AlInGaBAs4 in Pm, at 3 GPa | hybrid DFT (HSE06) | distance from Ga to its farthest first-shell neighbor 2.498 angstrom | volumetric change -3.520 %
Zr3PtCu2Al3 in P-62m | hybrid DFT (HSE06) (remark: without LO-TO splitting) | top zone-centre optical mode 352 1/cm
Pt₅MgP in P4/mmm | DFT (r2SCAN) | resistivity ρ at 300 K 15 μΩ-cm
In₄Cu₂SbAsTe₄ in C222 | DFT (PBEsol) | cell volume per atom 30 A^3/atom
CuYP in P6̄m2 | HISS | computed E_gap 0.0 eV
LaAt₃ in Cmcm | PET-MAD-S 1.6+D3(BJ) (machine-learned potential) | formation enthalpy -1.6 eV/atom
HfCo₂Si₂ in I4/mmm | DFT (r2SCAN) | D(E) averaged from about 0.2 eV below to about 0.2 eV above E_F 0.428 states/eV per atom
Cd₅OSe₄ in I4̄m2 | hybrid DFT (HSE06) | computed E_gap 1.3 eV
ordered HfSi₀.₅Ge₀.₅ in Amm2 | PBEsol+SOC | D(E) averaged from about 0.2 eV below to about 0.2 eV above E_F 0.232 states/eV per atom
Cs2ZnSiTe4 in I-42m | PET-OMat-S+D3(BJ) (machine-learned potential) | formation enthalpy -0.6 eV/atom
Sr4Te3 in R-3m, at 1.5 GPa | DFT (r2SCAN) | cell volume per atom 39 A^3/atom
Na4GaI2Cl3 in Cm | DFT (r2SCAN) | Γ-point frequency of the computational cell's topmost phonon branch 195.8 1/cm | E_mix (ref. Na₄GaI₅ and Na₄GaCl₅, both C2/m) 29.54 meV atom⁻¹
Mg2Cd5STe6 in R3m, +1.2% biaxial strain in the (0001) plane | PET-MAD-S 1.6 (machine-learned potential) (remark: without LO-TO splitting) | top zone-centre optical mode 356 1/cm
WV in Fd3̄m | PET-OMAD-S (machine-learned potential) | K_0 231 GPa
Ga₂MnO₄ in P3̄m1 | rVV10 (remark: not the ground state) | cell volume per atom 12 A^3/atom
B3 BeS, [001] axis strained uniaxially by +1% | DFT (PBEsol) | cell volume per atom 14 A^3/atom